Relaxed structures from a DFT study of an O vacancy near the interface of SiO2 on relaxed Si0.25Ge0.75(001)

They can include metastable forms and reference structures, such as a clean host or a free molecule. Learned potentials proposed many of the starting structures, and made any amorphous part.

A periodic cell (Ge70H4O71Si66, charge +2), relaxed in r2SCAN:
211
Lattice="11.2212 0 0 0 11.2212 0 0.0683 0.5976 30.4881" pbc="T T T"
O 10.672 5.515 0.035
O 11.193 0.393 0.257
Ge 6.708 1.19 0.445
Ge 1.714 7.449 0.412
O 5.427 9.311 0.423
O 3.625 11.132 0.397
Si 1.052 1.576 0.617
Si 6.744 6.394 0.688
Si 9.686 4.494 0.813
Si 4.847 4.854 0.766
Si 10.15 10.45 0.755
Si 2.799 0.44 1.732
Si 5.943 8.399 1.679
Ge 5.733 2.95 1.928
Ge 2.937 5.869 1.864
Ge 0.158 8.696 1.901
Ge 8.397 0.24 1.989
Ge 11.125 3.058 2.025
Ge 8.392 5.775 2.268
Ge 1.623 10.086 3.248
Ge 4.206 1.634 3.285
Ge 1.49 4.439 3.282
Ge 4.336 7.317 3.25
Ge 7.11 9.859 3.271
Ge 9.773 1.644 3.45
Ge 9.914 7.317 3.355
Ge 7.083 4.234 3.544
Ge 5.628 0.113 4.658
Ge 0.08 0.17 4.716
Si 2.865 3.039 4.728
Ge 0.067 5.82 4.747
Si 2.952 8.677 4.716
Ge 5.611 5.792 4.759
Si 8.517 8.64 4.794
Si 8.495 2.974 4.963
Ge 7.039 1.519 6.143
Ge 1.473 1.629 6.101
Si 4.218 4.396 6.128
Ge 7.101 7.201 6.112
Ge 1.512 7.261 6.077
Si 4.269 10.009 6.126
Si 9.895 10.01 6.128
Si 9.9 4.419 6.172
Ge 2.878 0.187 7.539
Ge 5.62 2.988 7.541
Ge 2.858 5.804 7.549
Ge 0.06 8.621 7.55
Ge 5.663 8.618 7.535
Ge 0.064 3.01 7.563
Ge 8.486 5.794 7.574
Ge 8.493 11.365 7.569
Ge 4.232 1.606 8.995
Ge 9.863 1.603 8.97
Ge 1.47 4.391 8.984
Ge 7.073 4.361 8.966
Ge 4.248 7.223 8.959
Ge 9.859 7.224 8.987
Ge 1.48 10.001 8.979
Ge 7.076 9.98 8.983
Si 2.863 3.017 10.408
Si 8.485 2.988 10.39
Ge 5.628 5.774 10.389
Ge 11.238 5.763 10.411
Si 2.871 8.605 10.399
Si 8.451 8.607 10.403
Ge 0.042 11.398 10.418
Ge 5.656 11.397 10.416
Si 9.821 9.984 11.738
Ge 1.472 1.632 11.796
Ge 7.095 1.62 11.791
Si 9.835 4.349 11.777
Si 4.224 4.389 11.772
Ge 1.466 7.177 11.76
Ge 7.043 7.202 11.772
Si 4.248 9.98 11.758
Ge 11.184 8.557 13.11
Ge 11.247 3.024 13.242
Ge 5.664 3.069 13.183
Ge 2.829 5.73 13.229
Ge 8.427 5.735 13.166
Ge 5.588 8.584 13.211
Ge 2.907 11.401 13.17
Ge 8.492 11.382 13.203
Ge 1.391 9.971 14.434
Ge 4.336 1.623 14.591
Ge 9.833 7.101 14.57
Ge 7.088 9.934 14.587
Ge 9.844 1.613 14.659
Ge 7.003 4.47 14.707
Ge 4.138 7.199 14.659
Ge 1.446 4.359 14.755
Si 8.493 8.532 15.949
Si 2.655 8.608 15.942
Si 8.426 3.029 16.023
Ge 0.074 11.348 15.979
Ge 5.745 11.374 16.006
Si 2.888 2.884 16.073
Ge 11.221 5.821 16.172
Ge 5.555 5.915 16.17
Si 2.035 0.871 17.143
Si 10.284 9.516 17.141
Ge 3.765 10.382 17.052
Si 0.818 7.848 17.28
Si 7.194 1.55 17.357
Si 4.26 4.303 17.438
Ge 9.892 4.208 17.547
Si 7.043 7.385 17.451
H 10.922 3.159 17.989
O 8.385 0.873 18.286
O 7.743 6.269 18.39
O 3.289 5.096 18.535
O 6.448 8.525 18.474
H 3.981 10.029 18.517
Si 5.54 2.656 18.595
O 9.837 9.919 18.672
O 1.841 0.816 18.792
O 1.009 7.725 18.919
O 4.347 1.608 19.017
Si 8.859 5.52 19.287
Si 8.943 11.059 19.407
O 0.866 5.237 19.639
Si 2.9 1.589 19.752
Si 2.355 4.64 19.79
O 9.93 6.63 19.807
O 2.264 3.054 19.857
O 6.278 3.123 19.956
Si 0.316 6.722 19.994
Si 6.585 9.123 19.984
O 7.624 10.36 20.047
O 9.899 0.603 20.483
O 5.115 9.598 20.502
O 8.104 4.873 20.57
O 7.093 7.976 21.029
Si 6.691 4.227 21.051
O 5.487 5.299 21.124
O 3.127 0.972 21.205
O 2.901 5.144 21.205
O 0.693 7.187 21.485
O 3.996 7.439 21.551
Si 4.397 8.975 21.834
Si 4.17 5.867 21.866
Si 10.49 11.449 21.96
O 3.08 9.803 22.24
O 9.961 9.937 22.165
O 0.882 11.415 22.192
O 6.883 3.469 22.45
Si 2.49 11.314 22.395
Si 6.89 7.98 22.646
O 9.846 1.235 23.042
O 5.583 8.913 22.968
Si 0.475 6.879 23.057
O 10.853 5.51 23.237
O 6.666 6.476 23.194
O 8.19 8.49 23.402
O 4.085 5.538 23.454
Si 9.655 9.104 23.504
O 10.823 8.04 23.743
O 3.02 0.629 23.825
O 1.859 6.802 23.862
O 5.161 2.165 24.042
Si 6.525 3.017 23.958
O 7.702 2.028 24.446
Si 9.312 1.955 24.387
O 9.888 3.443 24.408
Si 10.05 5.02 24.551
Si 3.107 6.127 24.615
O 8.646 5.783 24.742
Si 7.045 5.884 24.663
O 6.436 4.387 24.846
O 9.602 10.064 24.768
Si 4.04 1.342 24.864
O 3.879 7.289 25.436
O 2.654 4.961 25.642
O 9.815 1.202 25.731
O 3.158 2.384 25.716
O 6.48 6.939 25.765
O 10.923 5.355 25.868
O 4.734 11.518 25.912
Si 10.2 10.88 25.984
O 0.593 10.724 26.096
Si 5.118 7.522 26.449
Si 3.024 3.715 26.619
O 5.166 9.086 26.877
Si 4.49 10.534 27.182
O 4.465 4.022 27.314
O 9.553 10.263 27.34
O 2.889 10.387 27.378
Si 10.77 5.17 27.45
Si 1.413 10.998 27.469
O 1.339 1.351 27.778
O 4.911 6.626 27.788
O 11.157 3.654 27.897
O 9.25 5.554 27.899
Si 1.384 2.926 28.144
O 0.618 6.18 28.163
O 6.771 4.743 28.312
Si 5.184 5.103 28.26
O 5.056 11.145 28.604
Si 10.283 9.751 28.678
O 0.624 10.213 28.658
O 10.309 8.157 28.912
Si 8.071 5.417 28.992
Si 0.211 7.098 29.438
H 7.463 2.368 29.707
O 4.533 4.97 29.737
O 7.547 6.822 29.68
O 1.661 2.943 29.768
O 9.501 10.431 29.92
O 8.689 4.486 30.2
Si 5.138 11.338 30.222
H 2.802 9.06 30.387

A periodic cell (Ge70H4O71Si66), relaxed in r2SCAN:
211
Lattice="11.2212 0 0 0 11.2212 0 0.0683 0.5976 30.4881" pbc="T T T"
O 10.647 5.511 0.028
O 11.189 0.39 0.24
O 5.421 9.314 0.426
O 3.616 11.134 0.396
Ge 6.703 1.2 0.468
Ge 1.709 7.446 0.45
Si 1.046 1.569 0.634
Si 6.728 6.403 0.702
Si 9.672 4.497 0.843
Si 4.842 4.86 0.78
Si 10.147 10.452 0.769
Si 2.789 0.442 1.74
Si 5.935 8.399 1.69
Ge 5.724 2.958 1.937
Ge 2.94 5.867 1.881
Ge 0.148 8.706 1.912
Ge 8.398 0.235 1.992
Ge 11.122 3.055 2.024
Ge 8.374 5.782 2.278
Ge 4.198 1.63 3.296
Ge 1.485 4.437 3.301
Ge 4.343 7.318 3.272
Ge 7.097 9.861 3.284
Ge 1.624 10.089 3.268
Ge 9.908 7.319 3.377
Ge 9.775 1.64 3.467
Ge 7.075 4.234 3.567
Ge 5.62 0.114 4.655
Ge 0.071 0.168 4.717
Si 2.857 3.036 4.727
Ge 0.061 5.82 4.744
Si 2.951 8.68 4.714
Ge 5.609 5.779 4.765
Si 8.514 8.644 4.792
Si 8.498 2.976 4.956
Ge 7.037 1.522 6.149
Ge 1.466 1.628 6.11
Si 4.208 4.393 6.144
Ge 7.097 7.203 6.12
Ge 1.507 7.262 6.087
Si 4.265 10.011 6.138
Si 9.887 10.011 6.144
Si 9.897 4.42 6.185
Ge 2.872 0.189 7.526
Ge 5.62 2.986 7.524
Ge 2.847 5.804 7.534
Ge 0.055 8.621 7.534
Ge 5.659 8.621 7.52
Ge 8.486 0.15 7.555
Ge 0.058 3.014 7.551
Ge 8.484 5.795 7.56
Ge 4.229 1.608 8.992
Ge 9.86 1.603 8.972
Ge 1.463 4.392 8.986
Ge 7.07 4.361 8.964
Ge 4.244 7.223 8.957
Ge 9.854 7.225 8.988
Ge 1.474 10.001 8.979
Ge 7.073 9.98 8.982
Si 2.862 3.021 10.384
Si 8.483 2.991 10.367
Ge 5.622 5.773 10.36
Ge 11.23 5.762 10.389
Si 2.87 8.607 10.375
Si 8.449 8.611 10.379
Ge 0.036 11.397 10.396
Ge 5.651 11.397 10.39
Ge 1.461 7.179 11.746
Si 4.245 9.982 11.747
Si 9.817 9.983 11.73
Ge 1.472 1.633 11.782
Ge 7.094 1.62 11.776
Si 9.83 4.349 11.768
Si 4.223 4.391 11.759
Ge 7.039 7.2 11.755
Ge 8.424 5.738 13.137
Ge 11.182 8.558 13.081
Ge 2.904 11.403 13.143
Ge 11.246 3.023 13.211
Ge 5.661 3.069 13.15
Ge 2.828 5.734 13.198
Ge 5.589 8.584 13.179
Ge 8.489 11.383 13.175
Ge 1.385 9.974 14.416
Ge 9.83 7.104 14.549
Ge 4.336 1.627 14.569
Ge 9.841 1.617 14.633
Ge 4.138 7.2 14.635
Ge 7.083 9.935 14.567
Ge 1.447 4.36 14.727
Ge 6.999 4.469 14.68
Si 8.494 8.537 15.929
Si 2.653 8.607 15.917
Si 2.884 2.889 16.048
Si 8.421 3.026 15.994
Ge 0.071 11.355 15.957
Ge 5.744 11.377 15.981
Ge 11.227 5.826 16.14
Ge 5.556 5.918 16.142
Ge 3.76 10.385 17.025
Si 2.031 0.877 17.119
Si 10.288 9.521 17.117
Si 7.192 1.551 17.334
Si 0.819 7.847 17.257
Si 4.263 4.304 17.41
Si 7.045 7.385 17.425
Ge 9.889 4.214 17.507
H 10.912 3.169 17.977
O 8.376 0.88 18.29
O 7.739 6.282 18.391
O 3.3 5.087 18.533
O 6.449 8.524 18.463
H 3.969 10.037 18.494
Si 5.543 2.661 18.564
O 9.847 9.926 18.659
O 1.842 0.826 18.778
O 1.008 7.717 18.907
O 4.355 1.609 19.003
Si 8.862 5.511 19.256
Si 8.948 11.059 19.389
O 0.875 5.227 19.64
Si 2.91 1.587 19.732
Si 2.366 4.636 19.782
O 9.931 6.614 19.805
O 2.278 3.051 19.879
O 6.26 3.126 19.946
Si 0.317 6.713 19.976
Si 6.593 9.119 19.966
O 7.641 10.349 20.047
O 9.902 0.602 20.479
O 8.108 4.864 20.55
O 5.128 9.602 20.5
Si 6.694 4.227 21.029
O 7.094 7.972 21.02
O 5.497 5.308 21.124
O 3.142 0.962 21.187
O 2.908 5.152 21.199
O 0.69 7.176 21.476
O 4.005 7.445 21.552
Si 4.411 8.98 21.828
Si 4.177 5.871 21.859
Si 10.503 11.455 21.95
O 3.094 9.807 22.244
O 9.981 9.944 22.169
O 0.896 11.423 22.184
O 6.885 3.472 22.434
Si 2.506 11.321 22.385
Si 6.9 7.98 22.634
O 9.867 1.245 23.037
Si 0.482 6.874 23.047
O 5.596 8.916 22.964
O 10.864 5.505 23.249
O 6.678 6.479 23.191
O 4.093 5.542 23.449
O 8.202 8.493 23.384
Si 9.667 9.105 23.5
O 10.831 8.036 23.735
O 3.032 0.641 23.816
Si 6.534 3.021 23.943
O 1.868 6.804 23.851
O 5.174 2.165 24.038
O 7.713 2.032 24.426
Si 9.324 1.957 24.384
O 9.899 3.446 24.425
Si 10.061 5.024 24.567
Si 3.113 6.129 24.611
O 8.653 5.787 24.74
Si 7.051 5.889 24.661
O 6.447 4.388 24.834
O 9.603 10.056 24.769
Si 4.049 1.349 24.865
O 3.885 7.293 25.43
O 2.657 4.965 25.636
O 9.814 1.193 25.725
O 3.171 2.4 25.708
O 6.482 6.945 25.757
O 10.924 5.368 25.884
O 4.741 11.526 25.914
Si 10.203 10.872 25.988
O 0.597 10.721 26.085
Si 5.121 7.527 26.45
Si 3.028 3.723 26.627
O 5.17 9.094 26.867
Si 4.495 10.542 27.192
O 4.472 4.038 27.307
O 9.561 10.258 27.341
O 2.892 10.39 27.357
Si 10.77 5.175 27.472
Si 1.416 11.002 27.462
O 1.346 1.359 27.743
O 4.913 6.631 27.783
O 11.161 3.651 27.886
O 9.247 5.55 27.907
Si 1.386 2.926 28.154
O 0.623 6.177 28.179
O 6.775 4.752 28.307
Si 5.189 5.109 28.273
O 0.63 10.224 28.648
O 5.053 11.149 28.61
Si 10.292 9.752 28.689
O 10.328 8.157 28.899
Si 8.071 5.42 29.015
Si 0.218 7.099 29.465
H 7.447 2.355 29.709
O 4.531 4.975 29.737
O 7.54 6.825 29.685
O 1.661 2.927 29.766
O 9.505 10.433 29.918
O 8.683 4.483 30.21
Si 5.138 11.349 30.242
H 2.784 9.052 30.386

A periodic cell (Ge70H4O71Si66, charge +2), relaxed in HSE06:
211
Lattice="11.2212 0 0 0 11.2212 0 0.0683 0.5976 30.4881" pbc="T T T"
O 10.529 5.482 0.096
Ge 1.674 7.375 0.398
O 5.332 9.293 0.448
Ge 6.631 1.195 0.468
O 3.522 11.113 0.479
Si 10.17 10.535 0.615
Si 4.766 4.821 0.723
Si 6.66 6.361 0.702
Si 9.578 4.483 0.952
Si 1.111 1.692 1.068
Si 5.889 8.367 1.688
Ge 0.169 8.757 1.827
Ge 8.396 0.245 1.92
Si 2.798 0.337 1.911
Ge 5.669 2.954 1.927
Ge 2.901 5.837 1.874
Ge 10.997 3.115 2.27
Ge 8.285 5.806 2.337
Ge 7.107 9.837 3.244
Ge 4.319 7.273 3.277
Ge 9.886 7.359 3.34
Ge 1.586 10.017 3.348
Ge 4.207 1.635 3.362
Ge 1.492 4.466 3.391
Ge 9.689 1.562 3.561
Ge 7.013 4.205 3.592
Ge 5.644 0.097 4.663
Ge 0.045 0.131 4.774
Si 2.844 3.025 4.785
Ge 5.57 5.754 4.795
Ge 0.034 5.866 4.762
Si 2.942 8.62 4.753
Si 8.501 8.645 4.793
Si 8.428 2.952 5.001
Ge 1.447 1.609 6.143
Ge 7.081 7.188 6.118
Ge 1.486 7.253 6.144
Si 4.263 9.991 6.135
Ge 6.999 1.501 6.21
Si 4.186 4.38 6.193
Si 9.868 4.413 6.175
Si 9.858 9.983 6.185
Ge 2.868 0.165 7.538
Ge 5.65 8.605 7.528
Ge 0.031 3.01 7.557
Ge 5.59 2.972 7.57
Ge 2.823 5.784 7.574
Ge 8.466 5.781 7.566
Ge 0.034 8.611 7.578
Ge 8.471 11.357 7.59
Ge 4.207 1.585 9.021
Ge 9.85 1.594 8.99
Ge 7.059 4.349 8.985
Ge 1.442 4.367 9.009
Ge 4.235 7.211 8.972
Ge 9.836 7.201 9.009
Ge 1.468 9.99 9.004
Ge 7.058 9.959 9.001
Si 2.842 2.998 10.406
Si 8.473 2.98 10.38
Ge 11.22 5.744 10.406
Ge 5.614 5.765 10.378
Si 2.865 8.593 10.391
Si 8.436 8.592 10.395
Ge 0.033 11.391 10.415
Ge 5.641 11.38 10.407
Si 9.811 9.966 11.735
Ge 1.466 1.615 11.811
Ge 7.087 1.603 11.786
Si 9.822 4.334 11.775
Si 4.211 4.375 11.765
Ge 1.457 7.162 11.758
Ge 7.03 7.193 11.776
Si 4.243 9.962 11.759
Ge 8.428 5.731 13.137
Ge 11.177 8.542 13.086
Ge 11.234 3.014 13.216
Ge 5.656 3.058 13.15
Ge 2.828 5.722 13.209
Ge 5.584 8.578 13.204
Ge 2.908 11.375 13.156
Ge 8.481 11.36 13.181
Ge 1.393 9.94 14.423
Ge 4.345 1.601 14.565
Ge 9.832 1.6 14.625
Ge 9.828 7.092 14.562
Ge 7.088 9.92 14.598
Ge 1.434 4.351 14.724
Ge 7.002 4.468 14.665
Ge 4.138 7.19 14.653
Si 2.647 8.58 15.946
Ge 0.074 11.341 15.927
Si 2.876 2.865 16.005
Si 8.416 3.023 15.967
Si 8.504 8.517 15.959
Ge 5.755 11.377 16.008
Ge 11.223 5.815 16.147
Ge 5.59 5.921 16.14
Ge 3.759 10.374 17.026
Si 2.028 0.865 17.082
Si 10.317 9.514 17.105
Si 7.22 1.576 17.345
Si 4.272 4.279 17.32
Si 0.811 7.82 17.295
Ge 9.88 4.189 17.486
Si 7.068 7.376 17.485
H 10.89 3.136 17.969
O 8.442 0.95 18.282
O 3.313 5.091 18.425
Si 5.516 2.659 18.527
O 7.726 6.269 18.475
O 6.501 8.549 18.513
H 3.947 10.028 18.503
O 9.902 9.97 18.638
O 1.825 0.846 18.745
O 4.367 1.545 18.915
O 0.941 7.663 18.957
Si 8.842 5.422 19.275
Si 9.032 11.12 19.353
O 0.903 5.146 19.572
Si 2.935 1.58 19.655
Si 2.419 4.631 19.683
O 2.378 3.059 19.85
O 9.922 6.472 19.898
O 6.02 3.211 19.977
Si 0.306 6.591 19.986
Si 6.68 9.22 19.973
O 7.731 10.435 20.036
O 9.996 0.637 20.458
O 5.253 9.794 20.534
O 8.087 4.706 20.554
Si 6.578 4.312 20.978
O 5.622 5.612 20.97
O 3.151 0.981 21.13
O 3.025 5.196 21.065
O 7.184 8.108 21.061
O 3.929 7.642 21.17
O 0.72 6.895 21.521
Si 4.22 6.114 21.571
Si 4.423 9.073 21.724
Si 10.531 11.453 21.93
O 10.172 9.886 22.078
O 3.118 9.879 22.242
Si 2.523 11.383 22.337
O 0.912 11.561 22.286
O 6.449 3.616 22.455
Si 6.966 8.122 22.659
O 5.505 8.803 22.936
O 9.684 1.123 23
Si 0.459 6.7 23.088
O 4.25 5.998 23.187
O 7.063 6.613 23.245
O 8.127 8.936 23.42
Si 9.727 9.094 23.4
O 11.086 5.265 23.55
O 10.547 7.736 23.538
O 3.184 0.75 23.735
O 1.848 6.912 23.91
Si 6.434 3.257 23.998
Si 9.042 1.852 24.281
O 7.405 2.004 24.258
O 9.554 3.363 24.33
Si 3.255 6.324 24.403
O 4.906 2.748 24.66
Si 10.11 4.803 24.748
Si 7.304 6.064 24.742
O 10.122 9.953 24.672
O 6.6 4.588 24.889
Si 3.926 1.299 25.014
O 8.876 5.832 24.995
O 3.073 4.867 25.135
O 3.96 7.346 25.427
O 9.416 1.044 25.633
Si 3.83 3.66 25.81
O 6.607 7.106 25.772
O 2.973 2.289 25.896
Si 10.21 10.89 25.931
O 4.789 11.538 25.938
O 10.932 4.664 26.132
O 0.567 11.179 26.171
Si 5.197 7.567 26.45
O 5.186 9.116 26.93
O 4.562 4.022 27.16
O 9.616 10.103 27.214
O 2.881 10.432 27.223
Si 4.494 10.545 27.239
Si 1.435 11.038 27.519
Si 10.704 4.779 27.717
O 4.98 6.588 27.715
O 9.208 5.32 28.01
O 1.481 1.292 28.173
Si 5.19 5.076 28.242
O 0.548 5.855 28.303
O 10.926 3.286 28.383
O 6.742 4.648 28.37
O 0.669 10.058 28.54
Si 10.325 9.612 28.578
O 4.949 11.164 28.665
O 10.335 8.029 28.826
Si 0.688 2.271 29.134
Si 8.023 5.301 29.113
Si 0.165 6.939 29.475
H 7.306 2.303 29.65
O 4.452 4.947 29.658
O 7.515 6.739 29.706
O 9.61 10.461 29.757
O 1.684 3.026 30.15
H 2.766 8.899 30.226
O 8.604 4.396 30.345
Si 5.046 11.341 30.313
O 11.254 1.302 30.454

A periodic cell (Ge70H4O71Si66, charge +1, net moment 1 μB), relaxed in HSE06:
211
Lattice="11.2212 0 0 0 11.2212 0 0.0683 0.5976 30.4881" pbc="T T T"
O 10.497 5.532 0.123
Ge 1.669 7.381 0.385
O 3.544 11.135 0.442
Ge 6.64 1.215 0.455
O 5.344 9.321 0.461
Si 10.172 10.551 0.606
Si 6.668 6.392 0.726
Si 4.767 4.877 0.775
Si 9.555 4.502 0.947
Si 1.112 1.686 0.989
Si 5.897 8.399 1.698
Ge 0.176 8.773 1.817
Ge 8.404 0.271 1.913
Si 2.808 0.356 1.866
Ge 5.677 2.975 1.92
Ge 2.893 5.877 1.905
Ge 11.017 3.122 2.217
Ge 8.289 5.822 2.356
Ge 7.119 9.865 3.245
Ge 4.206 1.65 3.341
Ge 4.32 7.312 3.291
Ge 9.895 7.379 3.337
Ge 1.597 10.042 3.327
Ge 1.485 4.475 3.382
Ge 9.709 1.591 3.539
Ge 7.01 4.22 3.598
Ge 5.644 0.117 4.654
Ge 0.052 0.15 4.759
Si 2.845 3.037 4.772
Ge 5.567 5.774 4.795
Ge 0.035 5.877 4.757
Si 2.944 8.653 4.755
Si 8.508 8.662 4.789
Si 8.441 2.969 4.991
Ge 1.452 1.623 6.136
Ge 7.085 7.205 6.113
Ge 1.49 7.267 6.135
Si 4.268 10.015 6.136
Ge 7.008 1.516 6.197
Si 4.186 4.393 6.186
Si 9.872 4.43 6.174
Si 9.867 10.001 6.176
Ge 2.872 0.183 7.537
Ge 5.653 8.62 7.523
Ge 8.475 0.148 7.582
Ge 0.036 3.024 7.552
Ge 5.597 2.986 7.56
Ge 2.825 5.797 7.569
Ge 8.468 5.796 7.563
Ge 0.039 8.624 7.571
Ge 4.215 1.6 9.018
Ge 9.854 1.606 8.984
Ge 1.446 4.38 9.007
Ge 7.064 4.361 8.979
Ge 4.239 7.223 8.967
Ge 9.841 7.214 9.005
Ge 1.473 10.001 8.998
Ge 7.063 9.971 8.998
Si 2.848 3.011 10.402
Si 8.477 2.99 10.376
Ge 5.618 5.774 10.372
Ge 11.221 5.754 10.405
Si 2.868 8.602 10.387
Si 8.44 8.602 10.392
Ge 0.037 11.401 10.407
Ge 5.645 11.39 10.405
Si 9.817 9.976 11.729
Ge 1.469 1.624 11.805
Ge 7.092 1.614 11.784
Si 9.825 4.34 11.775
Si 4.218 4.384 11.761
Ge 1.461 7.171 11.756
Ge 7.035 7.197 11.772
Si 4.244 9.971 11.757
Ge 8.427 5.731 13.139
Ge 11.182 8.553 13.084
Ge 11.24 3.018 13.219
Ge 5.659 3.065 13.151
Ge 2.831 5.725 13.204
Ge 5.586 8.581 13.196
Ge 2.908 11.387 13.154
Ge 8.491 11.372 13.175
Ge 1.396 9.952 14.425
Ge 4.341 1.613 14.568
Ge 9.842 1.601 14.634
Ge 9.835 7.094 14.553
Ge 4.14 7.19 14.648
Ge 7.092 9.929 14.577
Ge 1.446 4.352 14.727
Ge 7.005 4.465 14.675
Si 8.502 8.524 15.933
Si 2.656 8.59 15.935
Ge 0.083 11.342 15.947
Si 2.88 2.869 16.029
Si 8.424 3.018 15.979
Ge 5.757 11.381 15.988
Ge 11.233 5.818 16.138
Ge 5.577 5.914 16.141
Ge 3.776 10.374 17.021
Si 2.044 0.858 17.111
Si 10.31 9.502 17.1
Si 7.212 1.56 17.343
Si 0.826 7.825 17.284
Si 4.274 4.276 17.358
Si 7.066 7.377 17.448
Ge 9.906 4.188 17.482
H 10.927 3.136 17.943
O 8.415 0.895 18.27
O 7.769 6.263 18.388
Si 5.532 2.654 18.546
O 3.329 5.076 18.477
O 6.489 8.515 18.496
H 3.988 10.022 18.492
O 9.868 9.925 18.629
O 1.86 0.802 18.768
O 0.989 7.68 18.937
O 4.373 1.562 18.957
Si 8.877 5.458 19.239
Si 8.996 11.07 19.357
O 0.918 5.175 19.595
Si 2.938 1.565 19.704
Si 2.416 4.611 19.73
O 2.325 3.033 19.825
O 9.95 6.534 19.822
O 6.118 3.209 19.948
Si 0.331 6.632 19.982
Si 6.651 9.152 19.979
O 7.694 10.379 20.03
O 9.97 0.595 20.435
O 8.124 4.776 20.511
O 5.209 9.685 20.52
Si 6.666 4.274 21.006
O 7.158 8.03 21.05
O 3.01 5.114 21.131
O 5.603 5.489 21.094
O 3.167 0.985 21.177
O 3.926 7.528 21.28
O 0.699 6.97 21.513
Si 4.207 5.999 21.707
Si 4.402 8.997 21.754
Si 10.545 11.412 21.901
O 10.117 9.862 22.063
O 3.121 9.848 22.229
O 0.923 11.474 22.199
O 6.773 3.509 22.413
Si 2.534 11.357 22.381
Si 6.937 8.034 22.656
O 5.504 8.759 22.946
O 9.781 1.109 22.987
Si 0.492 6.785 23.097
O 6.994 6.527 23.231
O 4.176 5.847 23.317
O 8.102 8.839 23.401
Si 9.68 9.093 23.401
O 11.138 5.348 23.559
O 10.58 7.797 23.592
O 3.059 0.681 23.815
Si 6.502 3.07 23.933
O 1.888 7.04 23.868
O 5.084 2.338 24.143
O 9.733 3.368 24.232
Si 9.209 1.866 24.284
O 7.601 1.95 24.327
Si 3.182 6.314 24.504
Si 10.131 4.832 24.708
Si 7.234 5.919 24.714
O 9.957 10.003 24.666
O 6.586 4.432 24.832
Si 4.002 1.418 24.907
O 8.831 5.772 24.934
O 2.753 5.01 25.347
O 3.95 7.369 25.453
O 9.699 1.141 25.657
O 3.052 2.399 25.778
O 6.567 6.976 25.763
Si 10.282 10.885 25.919
O 4.729 11.6 25.945
O 10.891 4.71 26.133
O 0.67 10.935 26.118
Si 5.209 7.576 26.445
Si 2.974 3.862 26.465
O 5.258 9.151 26.863
O 9.644 10.162 27.226
Si 4.538 10.574 27.194
O 4.368 4.142 27.266
O 2.937 10.37 27.356
Si 1.473 10.96 27.51
Si 10.65 4.789 27.71
O 4.982 6.689 27.782
O 9.151 5.325 28.014
O 1.392 1.27 28.054
Si 5.103 5.153 28.28
O 0.493 5.854 28.325
O 10.858 3.291 28.38
O 6.655 4.679 28.419
Si 10.326 9.636 28.584
O 0.675 10.062 28.593
O 5.029 11.168 28.644
O 10.315 8.05 28.823
Si 0.666 2.266 29.047
Si 7.965 5.317 29.115
Si 0.132 6.955 29.476
H 7.335 2.333 29.654
O 4.402 5.069 29.728
O 7.503 6.766 29.73
O 9.591 10.461 29.771
O 1.689 2.993 30.064
H 2.768 8.904 30.227
Si 5.072 11.352 30.275
O 11.255 1.298 30.418
O 8.57 4.424 30.353
